DFT results

Q: What does PBEsol on HSE06 geometries give for a vacancy of Al in alpha-Al2O3 (R-3c) (charge 0, spin 3/2, about C3 symmetry, nucleus: Al with 6 O at 1.86 to 1.97 Å, 3.0 Å from the atom with the most spin, mean of 3 alike) (remark: the ground state is unsure; the isotropic part lacks core polarization)?
A: The ²⁷Al Fermi contact coupling A_iso is -1.32 MHz and the axial part b of the aluminum-27 hyperfine interaction (A∥ = A_iso + 2b) is 0.23 MHz.

Q: What does r2SCAN on HSE06 geometries give for As_N in AlN (charge +3, spin 1/2, about C1 symmetry, nucleus: Al with 4 N at 1.86 to 1.91 Å, 4.96 Å from the atom with the most spin) (remark: the isotropic part lacks core polarization)?
A: The ²⁷Al Fermi contact coupling A_iso is 9.68 MHz and the axial part b of the aluminum-27 hyperfine interaction (A∥ = A_iso + 2b) is 2.15 MHz.